[r2SCAN and r2SCAN+rVV10] Al5Sb3Te3 (Pmm2): electronic contribution to the dielectric constant = 8.49, vibrational part of the static dielectric constant = 1.90, refractive index = 2.91, refractive index anisotropy (Δn) = 0.011, normal-incidence reflectivity from ε∞ = 0.239, αel = 57.4 Å³ per formula unit
[HSE06] Co2(PO4)(OH) (Pnnm): electronic contribution to the dielectric constant = 2.90, refractive index = 1.70, refractive index anisotropy (Δn) = 0.030, normal-incidence reflectivity from ε∞ = 0.068, αel = 9.37 Å³ per formula unit
[HSE06] ZnNi2TeO6 (Pnnm): electronic contribution to the dielectric constant = 4.07, refractive index = 2.02, refractive index anisotropy (Δn) = 0.074, normal-incidence reflectivity from ε∞ = 0.114, αel = 13.2 Å³ per formula unit
[HSE06] Mg3BiSb (P3m1): electronic contribution to the dielectric constant = 13.3, refractive index = 3.64, refractive index anisotropy (Δn) = 0.248, normal-incidence reflectivity from ε∞ = 0.324, αel = 25.6 Å³ per formula unit
[r2SCAN and r2SCAN+rVV10] diantimony trisulfide (Sb2S3) (C2/m): electronic contribution to the dielectric constant = 8.64, vibrational part of the static dielectric constant = 38.1, refractive index = 2.94, refractive index anisotropy (Δn) = 0.771, normal-incidence reflectivity from ε∞ = 0.242, αel = 24.8 Å³ per formula unit [measured: Sb2S3 (amorphous): refractive index 3.148 (at 633 nm, ellipsometry); Sb2S3 (orthorhombic, Pnma): electronic permittivity 7.2 (in the basal plane); Sb2S3 (stibnite, Pnma): size of the birefringence 0.37 (single crystal, at 431 nm, difference of two measured principal indices)]
[r²SCAN] pseudowollastonite-type barium metagermanate: electronic contribution to the dielectric constant = 2.91, vibrational part of the static dielectric constant = 5.37, refractive index = 1.70, refractive index anisotropy (Δn) = 0.061, normal-incidence reflectivity from ε∞ = 0.068, αel = 8.48 Å³ per formula unit [measured: BaGeO3 (hexagonal): refractive index 1.678 (at 589 nm, least principal value)]
[r2SCAN and HSE06] Ag3ZnF8 (Cm): electronic contribution to the dielectric constant = 3.21, vibrational part of the static dielectric constant = 4.59, refractive index = 1.79, refractive index anisotropy (Δn) = 0.465, normal-incidence reflectivity from ε∞ = 0.080, αel = 19.9 Å³ per formula unit
[HSE06] Mg4B6O12Se (I-43m): electronic contribution to the dielectric constant = 2.88, refractive index = 1.70, refractive index anisotropy (Δn) = 0.000, normal-incidence reflectivity from ε∞ = 0.067, αel = 21.2 Å³ per formula unit
[r2SCAN+U and HSE06] Sr3CoPtO6 (C2/c) (remark: has imaginary modes): electronic contribution to the dielectric constant = 4.19, refractive index = 2.05, refractive index anisotropy (Δn) = 0.141, normal-incidence reflectivity from ε∞ = 0.118, αel = 18.4 Å³ per formula unit, frequency of the highest polar LO mode = 648 cm-1
[PBEsol+U] SrCaV2O6 (Pmc21): electronic contribution to the dielectric constant = 9.31, vibrational part of the static dielectric constant = 49.2, refractive index = 3.05, refractive index anisotropy (Δn) = 0.373, normal-incidence reflectivity from ε∞ = 0.256, αel = 19.3 Å³ per formula unit
[r²SCAN] Tm2OS2 (P21/c): electronic contribution to the dielectric constant = 5.77, vibrational part of the static dielectric constant = 10.6, refractive index = 2.40, refractive index anisotropy (Δn) = 0.087, normal-incidence reflectivity from ε∞ = 0.170, αel = 13.4 Å³ per formula unit
[r²SCAN] Sr2ZnS3 (Pnma): electronic contribution to the dielectric constant = 4.86, vibrational part of the static dielectric constant = 7.05, refractive index = 2.20, refractive index anisotropy (Δn) = 0.038, normal-incidence reflectivity from ε∞ = 0.141, αel = 19.1 Å³ per formula unit
[HSE06] NaPr2(SO4)2F3 (C2/c): electronic contribution to the dielectric constant = 2.67, refractive index = 1.63, refractive index anisotropy (Δn) = 0.034, normal-incidence reflectivity from ε∞ = 0.058, αel = 17.2 Å³ per formula unit
[HSE06] Ta9NbO25 (I-4): electronic contribution to the dielectric constant = 4.33, refractive index = 2.08, refractive index anisotropy (Δn) = 0.069, normal-incidence reflectivity from ε∞ = 0.123, αel = 60.1 Å³ per formula unit
[HSE06] C3H10Mn2N2Se2 (Cmc21): electronic contribution to the dielectric constant = 3.51, refractive index = 1.87, refractive index anisotropy (Δn) = 0.152, normal-incidence reflectivity from ε∞ = 0.092, αel = 23.7 Å³ per formula unit
[HSE06] Na10Be4Si4O17 (P-43m): electronic contribution to the dielectric constant = 2.40, refractive index = 1.55, refractive index anisotropy (Δn) = 0.000, normal-incidence reflectivity from ε∞ = 0.047, αel = 29.1 Å³ per formula unit